{"compound": "potassium iodide (KI)", "space_group": "Fm-3m", "system": "(001) surface, 7.0 Å film", "method": "GGA-PBEsol", "electron affinity χ [eV]": 1.72, "observed": "KI (Fm-3m): electron affinity = 1.2 eV"}
{"compound": "GeSi2N4", "space_group": "P21/m", "system": "(010) surface, 4.4 Å film", "method": "HSE06@PBE", "electron affinity χ [eV]": 4.86}
{"compound": "MgCdTe2", "space_group": "P3m1", "system": "(11-20) surface, 6.9 Å film", "method": "HSE06@PBE", "electron affinity χ [eV]": 3.21}
{"compound": "SnGeSi4", "space_group": "Cm", "system": "(010) surface, 6.0 Å film, hydrogen-capped", "method": "GGA-PBEsol", "electron affinity χ [eV]": 3.39}